formula, symmetry, method, result
Co₄Nb₃Si₄, "Immm, #71", GGA-PBE, G-modulus 120 GPa; Young's modulus (Y) 304 GPa
Fe₂Mg₂Li₃N₄, "C2, #5", r2SCAN+rVV10, density 3.55 g/cm³; decomposition energy ΔE_d (compound minus competing phases) 131 meV atom⁻¹; cohesive energy (E_coh) 3.91 eV atom⁻¹
Cu₅AgI₆, "P3m1, #156", r2SCAN+rVV10, density 6.07 g/cm³; cohesive energy (E_coh) 2.88 eV atom⁻¹
Mn₂Rb₃Cl₈, "Amm2, #38", r2SCAN+U, ΔE_f -1.8 eV atom⁻¹